| compound | case | theory | remark | dissociation energy into 3 separate interstitial H atoms 4.9 Å into amorphous InGa3Zn2O8 (positive if bound), Fermi level at midgap in amorphous InGa3Zn2O8 [eV] | interstitial-H binding energy (positive if bound) relative to 3 separate H_i 4.9 Å into amorphous InGa3Zn2O8, Fermi energy at the a-InGa3Zn2O8 CBM [eV] |
|---|---|---|---|---|---|
| Ga vacancy with added 3 H near the interface of amorphous HfO2 on amorphous InGa3Zn2O8 | 3.0 Å into the amorphous InGa3Zn2O8 from interface 1 | DFT-r2SCAN | one site in one model; includes a wider rearrangement of the stack; not checked against measurements | 0.32 | 1.61 |